Simulation summary

r2SCAN run on hexagonal Ru (space group P63/mmc), N-P pair (interstitial N and P on Ru's site), 96-site supercell, pair separation 4.45 Å, 1 common host neighbor, N coordinated by 6 Ru (remark: not checked against measurements; the interaction reaches far, so further shells and periodic images may matter) finished: binding energy (positive if they attract) = 0.149 eV
r2SCAN run on cubic Mo (space group Im-3m), Al-P pair (Al on Mo's site and P on Mo's site), 108-atom host supercell (remark: this method missed its lab check on indium's pairs in Cu and Ag; may not be converged with the k-mesh) finished: binding energy (of the most stable configuration found, positive if they attract) = 0.027 eV